{"compound": "tetragonal HfO2:Sc,Ta (P42/nmc, 6.25% Sc and 6.25% Ta relative to all cations)", "system": "stress-free, one quasi-random Hf28Sc2Ta2O64 cell", "method": "DFT (r2SCAN)", "remark": "the same calculation in r2SCAN+rVV10 missed its lab check; the tetragonal cell has distorted in this method", "energy difference from the polar Pca2_1 phase, E − E(Pca2_1) [meV per formula unit]": 74.6}
{"compound": "Ca-substituted polar orthorhombic ZrO2 with Ca on 3.12% of cation sites and 1.56% of the O sites vacant to compensate it", "system": "(001) film at 0% biaxial strain, one quasi-random Zr31CaO63 cell, uniform polarization reversal with the polar and spacer layers swapping roles", "method": "DFT (r2SCAN)", "remark": "the same calculation in r2SCAN+rVV10 missed its lab check; real films switch at far lower fields", "ideal coercive field from the steepest point of the switching energy profile, forward [MV/cm]": 8.0, "ideal coercive field from the steepest point of the switching energy profile, backward [MV/cm]": 6.7}
{"compound": "gaseous Si(SiH3)F", "system": "name: fluoro(silyl)silicon", "method": "binary-encounter-Bethe (BEB) theory on Hartree-Fock orbitals with an ωB97M-V threshold", "remark": "not checked against measurements", "σ_max (total electron-impact ionization) [Å²]": 8.61, "peak position of the electron-impact ionization cross section [eV]": 64}
{"compound": "antipolar o-phase of Hf0.25Zr0.75O2 with space group P 2_1/b 2_1/c 2_1/a (Pbca)", "system": "stress-free, one quasi-random Zr24Hf8O64 cell", "method": "r2SCAN+rVV10", "smallest pseudocubic lattice constant [Å]": 5.022, "intermediate pseudocubic lattice constant [Å]": 5.075, "max(apc, bpc, cpc) [Å]": 5.250}
{"compound": "monoclinic HfO2", "space_group": "P21/c", "system": "Tc on Hf's site, net spin 2 μB at charge +1 and 3 μB at charge 0", "method": "r2SCAN + one-dimensional multiphonon theory with HSE06 coupling", "remark": "from an extrapolated curve; other routes probably dominate; depends on where the coupling is taken; such values missed their lab check badly, and real capture can be far faster", "σn (direct multiphonon, 300 K, q = +1) [cm²]": 9.5e-21}
{"compound": "the reaction Al(CH3CH(CH2)CH3)2Cl* → Al(CH3CH(CH2)CH3)2* + Cl* on Al-terminated RuAl(100)", "method": "r2SCAN+rVV10//rev-vdW-DF2", "remark": "the same calculation in rev-vdW-DF2 missed its lab check; the top lies below the separated reactants or products", "activation energy from the adsorbed reactant [eV]": 0.60, "transition-state energy referenced to the vapour-phase reactant [eV]": -1.56}
{"compound": "HfCl4 on α-cristobalite SiO2(101) with 2.4 trimethylsiloxy and 2.4 OH groups per nm²", "system": "coverage 0.61 per nm², intact", "method": "rev-vdW-DF2//r2SCAN+rVV10", "remark": "not checked against measurements; distant slab atoms move, so it may depend on the cell's size; one of several forms of this termination", "E_ads (negative for stable adsorption) [eV]": -0.75}
{"compound": "Cu at the Mo(110)/TiN(111) coincidence interface with N-terminated TiN", "system": "substituting on the most compressed Mo site, one solute atom per 0.98 nm², matched at 14:13 surface cells, rotated by 0.8°, TiN strained by 0.2% and -2.7%", "method": "DFT (r2SCAN)", "remark": "not checked against measurements; an idealized interface, with no sites tried inside the TiN", "energy of the segregated solute minus that of the solute on a substitutional site in bulk Mo [eV]": 0.39}
{"compound": "wurtzite GaN", "space_group": "P63mc", "system": "interstitial H, net spin 1 μB at charge 0 and 0 μB at charge -1", "method": "HSE06 + one-dimensional multiphonon theory", "remark": "one charge is never the lowest (negative U); other routes probably dominate; such values missed their lab check badly, and real capture can be far faster", "direct MPE hole capture cross section at 300 K (initial charge -1) [cm²]": 3.8e-21, "direct MPE hole capture cross section at 150 K (initial charge -1) [cm²]": 2.4e-21, "direct MPE hole capture cross section at 450 K (initial charge -1) [cm²]": 9.8e-21, "hole capture coefficient Cp at 300 K by direct multiphonon capture, initial charge state -1 [cm³/s]": 3.8e-14, "local Arrhenius activation energy of the cross-section for capturing a hole at charge -1, near 300 K [eV]": 0.04}
{"compound": "lone Ir adatom on Mo(110) with 0.5 ML of O preadsorbed at threefold hollows in a (2×1) pattern", "method": "transition-state theory on RPBE with r2SCAN+rVV10's prefactor", "remark": "the same calculation in r2SCAN+rVV10 missed its lab check on barriers; the adatom is metastable, as it's lower once it enters or rearranges the surface; the prefactor is assumed, and may be tenfold off", "single-path hopping rate in the second most favorable direction at 25 °C [s⁻¹]": 1.9e-14, "single-path hopping rate in the second most favorable direction at 100 °C [s⁻¹]": 3.3e-09, "single-path hopping rate in the second most favorable direction at 250 °C [s⁻¹]": 0.0031, "single-path hopping rate in the second most favorable direction at 400 °C [s⁻¹]": 6.2}
{"compound": "dissociation of adsorbed CCHCHCHC into adsorbed CCHCHCC and H on Ir(211)", "method": "harmonic transition-state theory on RPBE//rev-vdW-DF2", "log10 kf(200 °C) in s⁻¹": 5.0, "log10 kf(300 °C) in s⁻¹": 6.5, "log10 kf(400 °C) in s⁻¹": 7.5, "base-10 logarithm of the per-site reverse rate constant in s⁻¹ at 300 °C and unit coverages": 4.4}
{"compound": "amorphous multicomponent oxide with In, Ga and Zn cations in a mole ratio of 2:1:1", "system": "O atom (bonded to 2 In, 1 Ga and 1 Zn at 1.89 to 2.37 Å), defect-free, quenched sample 5", "method": "HSE06 on r2SCAN geometries", "remark": "such values missed their lab check; a learned potential made the glass", "NQCC C_Q for ¹⁷O [MHz]": 3.23}
{"compound": "gas-phase reaction PMe2(OEt) → PMe2 + OEt", "method": "ωB97M-V//PBE0-D3(BJ)", "remark": "not checked against measurements", "bond dissociation energy at 298 K (as an enthalpy) [kJ/mol]": 353.3, "Gibbs energy change on reaction at 298 K and 1 bar [kJ/mol]": 297, "Gibbs energy change on reaction at 500 K and 1 bar [kJ/mol]": 257, "Gibbs energy change on reaction at 700 K and 1 bar [kJ/mol]": 218}
{"compound": "unsupported 5-cation-layer (111) slab cleaved from ferroelectric o-Hf0.5Zr0.5O2 (Pca21)", "system": "polar axis c, Hf and Zr in alternate planes, with 2 × (O replaced by 2 F) on each face per 45 Å² cell", "method": "r2SCAN+rVV10", "remark": "not checked against measurements", "average nearest-neighbour bond length in cation plane 1 starting from the polarisation's positive face [Å]": 2.125, "average nearest-neighbour bond length in cation plane 2 starting from the polarisation's positive face [Å]": 2.133, "average nearest-neighbour bond length in cation plane 3 starting from the polarisation's positive face [Å]": 2.132, "average nearest-neighbour bond length in cation plane 4 starting from the polarisation's positive face [Å]": 2.128, "average nearest-neighbour bond length in cation plane 5 starting from the polarisation's positive face [Å]": 2.097}
{"compound": "molecule of O2 occupying an interstice of a low-density amorphous InGaZnO4 network (mass density 5.24 g/cm³)", "system": "at a site beside a void where it rests at charge 0 as a triplet O2 molecule, with O bonded to no metal, and O bonded to no metal, Fermi level at the conduction band minimum, against O2 gas", "method": "HSE06 (relaxed in HSE06)", "remark": "a learned potential made the glass; not checked against measurements, and a related check on crystals missed; without dispersion; one site in one model", "formation energy at charge 0 [eV]": 0.05}
{"compound": "single Ag_Si defect 0.5 Å beneath the Si-terminated t-WSi2(112) surface", "method": "rev-vdW-DF2", "Ag z-coordinate relative to the top atoms of the clean slab (positive towards vacuum) [Å]": 0.10, "shift of Ag from its lattice site [Å]": 0.62, "distance between Ag and the closest Si atom [Å]": 2.57, "distance between Ag and the closest W atom [Å]": 2.89, "AIM atomic charge q_Ag [e]": -0.18, "maximum relaxation distance of any host atom [Å]": 0.16}
{"compound": "short-circuited Mo(110)/Hf0.5Zr0.5O2(001)/Mo(110) capacitor with a polar Pca2_1 film", "system": "8 cation planes thick, ordered alloy, bcc Mo strained to fit the film, abrupt single-domain model, polarization counted from cubic fluorite, with Ta in place of all the outermost cations and 1/2 O added for each outermost cation at its top interface", "method": "LDA on r2SCAN+rVV10 geometries", "remark": "not checked against measurements; such voltages were far off in lab checks, mostly with the wrong sign", "built-in potential at zero displacement field (top minus bottom electron barrier) [V]": 0.12}
{"compound": "gaseous N,N'-diisopropylacetamidine (HiPr-amd)", "system": "C atom (bonded to 3 H and C; C-C 1.51 Å), isolated molecule", "method": "r2SCAN+rVV10", "bond distance R(C–H) [Å]": 1.09}
{"compound": "Ti2SnC MAX phase", "space_group": "P63/mmc", "system": "r2SCAN structure", "method": "PBEsol + Boltzmann transport with a constant relaxation time", "remark": "the same calculation in r2SCAN missed its lab check on Hall coefficients for a constant mean free path; so anisotropic that a polycrystal's value can lie far from the mean", "normal Hall coefficient at 295 K (low field along a, negative for n-type conduction) [×10⁻¹⁰ m³/C]": -4.18, "initial slope dρ_H/dB of the ordinary Hall resistivity at 295 K for B ∥ c (negative if electron-like) [×10⁻¹⁰ m³/C]": -1.47, "directional mean of the ordinary Hall coefficient for ωcτ ≪ 1 at 295 K (RH < 0 for electrons) [×10⁻¹⁰ m³/C]": -3.28}
{"compound": "amorphous multicomponent oxide with In, Ga and Zn cations in a mole ratio of 5:1:6", "system": "O atom (bonded to 2 In and 2 Zn; 2.42 Å from the defect) at an O vacancy holding two H (charge +2; as one H on metal and a hydroxyl; the missing O was bonded to 1 In and 3 Zn; nearest metals Zn at 1.8 Å, In at 2.0 Å, Zn at 2.4 Å, Zn at 2.4 Å and In at 3.6 Å)", "method": "DFT (r2SCAN)", "remark": "not checked against measurements; a learned potential made the glass; includes a lasting rearrangement of the glass; without the cell's charged background, about 0.2 eV higher per unit of positive charge; with the core hole its sign may differ", "initial-state O 1s core-level shift (CLS) from the mean O binding energy in the defect-free film [eV]": 0.28, "initial-state chemical shift of the O 1s XPS binding energy from the same atom's defect-free value [eV]": 0.64}
{"compound": "gaseous Hf(MeCp)(OH)3", "method": "PBE0-D3(BJ)", "total dipole moment [D]": 1.26, "HOMO energy level [eV]": -6.86, "theoretical H-L gap [eV]": 6.54, "E_ZPVE [kJ/mol]": 392.3, "S°(298 K) [J/(mol K)]": 486, "harmonic frequency of the strongest IR band [cm-1]": 366}
{"compound": "Zn-doped Al0.75Sc0.25N in the planar-constrained layered hexagonal phase (12.5% cation substitution, compensating vacancies at 4.17% of N sites)", "system": "stress-free, one quasi-random Al30Sc12Zn6N46 cell", "method": "DFT (r2SCAN)", "remark": "not checked against measurements", "lattice parameter a [Å]": 3.426, "c lattice parameter [Å]": 4.297}
{"compound": "graphitic-like hexagonal AlN (planarity enforced) with all-Y cation columns along c making up 8.33% of the cation sites", "system": "stress-free, Al44Y4N48 cell", "method": "DFT (r2SCAN)", "remark": "not checked against measurements", "lattice parameter a [Å]": 3.333, "c lattice parameter [Å]": 4.322}
{"compound": "corundum (aluminum(III) oxide)", "system": "Rh-on-Al substitution (Rh(Al)), in its lowest form at each charge", "method": "hybrid DFT (HSE06)", "remark": "the supercell may bias an open shell's anisotropy; not checked against measurements", "hydrostatic strain-induced shift in formation energy for charge state q = +1 at ΔV/V = -1.5%, with EF at the valence band maximum [meV]": 130, "hydrostatic strain-induced shift in formation energy for charge state q = +1 at ΔV/V = +1.5%, with EF at the valence band maximum [meV]": -124, "change in defect formation energy at -2% biaxial strain in the (001) plane for charge state +1, with the Fermi level at the VBM [meV]": 324, "change in defect formation energy at +2% biaxial strain in the (001) plane for charge state +1, with the Fermi level at the VBM [meV]": -111, "ΔE_form (-1% strain, uniaxial stress ∥ [100], q = +1, EF at VBM, most stable orientation) [meV]": 54, "ΔE_form (+1% strain, uniaxial stress ∥ [100], q = +1, EF at VBM, most stable orientation) [meV]": -27}